Computed values

formula; system; method; remark; result
(101) face of low cristobalite (SiO₂) bearing 4.9 F atoms per nm²; "etch step (*O)2SiF2 + HF(g) + NH3(g) → (*O)SiF3 + *OH + NH3(g) (HF breaking the Si-O back bond, with NH3 as the proton's relay; once the site has reacted with 1 HF), cell area 1.63 nm²"; r²SCAN+rVV10; the saddle covers only a later part of the step; "Si-F distance at the transition state (a bond that the reaction forms) 1.58 Å; N-H distance at the transition state (a bond that the reaction forms) 1.02 Å; O-H distance at the transition state (a bond that the reaction forms) 1.25 Å; scissile F–H bond length in the transition structure 3.63 Å; scissile N–H bond length in the transition structure 1.25 Å; scissile Si–O bond length in the transition structure 2.30 Å"
Si(100)-(2×1), with one F on each dimer atom; "etch step (*Ge)2(*SiF)SiF + HF(g) → (*Ge)(*SiF)SiF2 + *GeH (HF breaking the Si-Ge back bond; Ge in place of two of the site's Si neighbours), 1.18 nm² cell"; r²SCAN+rVV10; -; "Si-F distance at the transition state (a bond that the reaction forms) 1.88 Å; Ge-H distance at the transition state (a bond that the reaction forms) 1.99 Å; scissile F–H bond length in the transition structure 1.05 Å; scissile Si–Ge bond length in the transition structure 2.82 Å; lower limit for the imaginary reaction-coordinate frequency of the activated complex 358 cm^-1"
β-Si3N4(0001) with 6.0 OH and 6.0 NH per nm²; etch step (*N)2(*NH)Si(OH) + HF(g) → (*N)2(*NH)SiF + H2O(g) (HF replacing OH, with a neighbouring group of the surface as the proton's relay), 1.50 nm² cell; r²SCAN+rVV10; "the saddle covers only a later part of the step; the surface is metastable, as it has a lower form"; "Si-F distance at the transition state (a bond that the reaction forms) 1.70 Å; N-H distance at the transition state (a bond that the reaction forms) 1.03 Å; O-H distance at the transition state (a bond that the reaction forms) 1.04 Å; scissile F–H bond length in the transition structure 3.10 Å; scissile N–H bond length in the transition structure 1.56 Å; scissile Si–O bond length in the transition structure 2.08 Å"
F-covered 4H-SiC(0001) with one adatom bound to each topmost Si; etch step (*C)3SiF + HF(g) → (*C)2SiF2 + *CH (HF breaking the Si-C back bond), cell area 0.98 nm²; r²SCAN+rVV10; on the hexagonally stacked one of this polytype's two terraces; "Si-F distance at the transition state (a bond that the reaction forms) 1.77 Å; C-H distance at the transition state (a bond that the reaction forms) 1.39 Å; scissile F–H bond length in the transition structure 1.13 Å; scissile Si–C bond length in the transition structure 2.21 Å; lower limit for the imaginary reaction-coordinate frequency of the activated complex 878 cm^-1"
Si0.5Ge0.5(100)-(2×1), with one F on each dimer atom; etch step (*Ge)(*GeF)(*Si)SiF + HF(g) → (*GeF)(*Si)SiF2 + *GeH (HF breaking the Si-Ge back bond), at the Si that starts bonded to F at 1.59, Si at 2.35, Ge at 2.39 and Ge at 2.47 Å, whose 2.39 Å bond breaks, 1.22 nm² cell; r²SCAN+rVV10; one random arrangement of the alloy; "Si-F distance at the transition state (a bond that the reaction forms) 1.86 Å; Ge-H distance at the transition state (a bond that the reaction forms) 1.99 Å; scissile F–H bond length in the transition structure 1.05 Å; scissile Si–Ge bond length in the transition structure 2.83 Å; lower limit for the imaginary reaction-coordinate frequency of the activated complex 369 cm^-1"